crystal & space group & case & theory & remark & result \\
\hline
molecule of N₂ occupying an interstice in an amorphous oxide of In and Ga in the atomic ratio 1:1 & - & relative to N₂ gas with E_F at the conduction band minimum, for a void-adjacent site whose q = 0 configuration is molecular N₂ with neither N metal-bound & DD-PBE0 & a learned potential made the glass; not checked against measurements; without dispersion; one site in one model & formation energy (charge 0) 1.15 eV \\
reaction Al(hfac)(CH3)* → Al(CH3)* + hfac* on Rh(111) & - & hfac: hexafluoroacetylacetonate & RPBE//rev-vdW-DF2 & - & activation barrier from the adsorbed reactant 1.18 eV \\
OH on Si₀.₅Ge₀.₅(100)-(2×1):H, one H on every dimer atom & - & molecular adsorption, coverage 0.82 nm⁻² & r²SCAN+rVV10 & one random arrangement of the alloy; a bond of the surface opens & shortest bond from adsorbate O to surface Si 1.65 Å; largest change in O-H bond length on adsorption -0.010 Å \\
ZrAl & Cmcm & jump of one host Al atom into a neighboring Al vacancy, 4.28 Å jump with fractional vector 1, -0.14, 0.5 & r²SCAN + a wind-force scattering model & this method missed its lab check; not relaxed in its magnetic state; may depend on the cell's size; another atom leaves its site on the way; its sign is often wrong in transition metals & electron-wind coefficient K, the wind's effective charge times the resistivity (negative if pushed along the electron flow) (current along the jump) -94 μΩ cm; electron-wind coefficient K, the wind's effective charge times the resistivity (negative if pushed along the electron flow) (current along a) -77 μΩ cm; electron-wind coefficient K, the wind's effective charge times the resistivity (negative if pushed along the electron flow) (current along c) -161 μΩ cm \\
4H-SiC & - & interstitial iridium atom (Irᵢ), total magnetic moment 1 μB for q = +2 and 0 μB for q = +1, metastable configuration at q = +2 & HISS & one charge is never the lowest (negative U); this method missed its lab check & transition level above valence band (+2/+1) 0.53 eV; transition level below conduction band (+2/+1) 3.15 eV \\
a-InGaO (In:Ga = 1:5) & - & Ga atom (bonded to 4 O; 3.65 Å from the defect) at interstitial H (charge +1; as a hydroxyl; nearest metals Ga at 2.4 Å, Ga at 2.6 Å, In at 2.7 Å, Ga at 2.9 Å and Ga at 3.6 Å) & HSE06 on r²SCAN geometries & such values missed their lab check; a learned potential made the glass & quadrupole coupling C_Q of ⁷¹Ga 18.1 MHz \\
Al₃Sc & Pm-3m & vacancy-mediated migration of titanium, substitutional on the Al site, paired with an Al vacancy, chemical potentials limited by the elemental phases or spontaneous vacancy formation, competing compounds neglected & PBEsol on r²SCAN geometries & the same calculation in r2SCAN missed its lab check; an upper bound; diffusion in real samples may be far faster & activation energy of diffusion with equilibrium vacancies (Al-rich) 2.71 eV; activation energy of diffusion with equilibrium vacancies (Sc-rich) 2.08 eV \\
CHCHCHCCHO(a) → CHCHCHCCO(a) + H(a) on the Cu(111) facet & - & - & harmonic transition-state theory on RPBE//rev-vdW-DF2 & - & log10 of the forward rate constant in s⁻¹ (200 °C) 5.7; log10 of the forward rate constant in s⁻¹ (300 °C) 7.2; log10 of the forward rate constant in s⁻¹ (400 °C) 8.2; log10 of the backward rate constant in s⁻¹ (300 °C, per site at unit coverages) 9.7 \\
V_O defect in the interface region of a-Al₂O₃ on a-InGaZnO₄ & - & 4.3 Å deep in the a-Al₂O₃ layer measured from interface 1, bonded to 4 Al & TASK & one site in one model; one charge is only metastable; includes a wider rearrangement of the stack; a lower structure may be missing; the same calculation in HSE06 missed its lab check & transition level above valence band of amorphous InGaZnO4 (+2/+1) 3.46 eV; transition level above valence band of amorphous InGaZnO4 (+2/0) 3.42 eV \\
free pair of neutral copper and ruthenium atoms & - & lowest state found, E(AB) − E(A) − E(B) & scalar-relativistic ωB97M-V & not checked against measurements & interaction energy (0.3 Å apart) 8116.4 eV; interaction energy (0.35 Å apart) 5455.3 eV; interaction energy (0.4 Å apart) 3775.1 eV; interaction energy (0.45 Å apart) 2699.1 eV; interaction energy (0.5 Å apart) 1984.2 eV; interaction energy (0.6 Å apart) 1043.5 eV \\
the gas-phase dissociative ionization e⁻ + WF5(NCO) → WF5 + NCO⁺ + 2 e⁻ & - & - & B2GP-PLYP-D3(BJ)//ωB97X-D3(BJ) & not checked against measurements & thermochemical threshold energy at 0 K 15.66 eV \\
CaIr3Si7 & R-3c & r2SCAN structure & DFT-PBEsol & - & mean Fermi velocity 3.98 ×10⁵ m/s \\